First-principles data

Within r²SCAN, Ca₃CeNp₂N₆ in C2/m is found to have an electron mass (along b) of 6.5 m_e and an electron mass (along c) of 42 m_e.